a free-standing (101) film of 8 cation layers cut from polar orthorhombic (Pca21) HfO2, polar axis c, 1×2 cell, with 1 × (OH⁻ added on the positive face and H⁺ added on the negative face) per 73 Å² cell by r2SCAN+rVV10 (remark: not checked against measurements) → bulk energy of the parent phase with respect to monoclinic P21/c bulk 44.8 meV per cation
freestanding ZrO2 membrane with (010) faces and 6 cation layers, derived from the polar oIII polymorph (Pca2_1), polar axis c, with 2 × (O replaced by 2 F) on each face per 27 Å² cell by LDA on r2SCAN+rVV10 geometries (remark: not checked against measurements) → bulk energy of the parent phase with respect to monoclinic P21/c bulk 40.1 meV per cation